DFT results

crystal, symmetry, system, functional, minimum optical phonon frequency ω_min at the Γ point (imaginary modes negative) [cm-1]
cubic SrTiO3, Pm-3m, +1% uniaxial strain along [110], DFT-PBEsol, -110.7
TlAlSSe, R3m, +1.5% biaxial strain in the (0001) plane, DFT-PBEsol, 45.42
2H-WSe2, -, [1-100] axis strained uniaxially by +1.6%, MACE-MPA-0+D3(BJ) (machine-learned potential), 20.97
Hf3Ti5N8, P4/mmm, -, SevenNet-l3i5 (machine-learned potential), 96.94
Sr2TiRuO6, "I4/m, tetragonal", -, DFT-PBE, 30.42
HfSSe, "C2/m, monoclinic", -, PBE+D3(BJ), 55.26
SnSiSSe3, -, sheet, DFT-r2SCAN, 95.22
BN, P-6m2, -1.6% biaxial strain in the (0001) plane, GFN1-xTB (tight binding), 11.82
LaLuO3, R-3c, -, DFT-PBE, -110.3
In2GaAlSb4, "P-4m2, tetragonal", -, PBE+D3, -118.4
TiSTe, -, "2D sheet, +2% in-plane biaxial strain", SevenNet-l3i5 (machine-learned potential), 93.53
Ge3Si, "R3m, rhombohedral", ε_biax = -1.2% in the (11-20) plane, DFT-PBEsol, 60.85
CdSiCS, "P3m1, trigonal", -1.5% axial strain along [0001] at fixed cross-section, SevenNet-0 (machine-learned potential), 94.86
ScGaAl6N8, "C2/m, monoclinic", -, MACE-MPA-0 (machine-learned potential), 144.4
Al3InP4, P-43m, +0.5% biaxial strain in the (001) plane, SevenNet-l3i5 (machine-learned potential), 101.4
LiRu2Tl, "I4/mmm, tetragonal", -, SevenNet-l3i5 (machine-learned potential), -53.79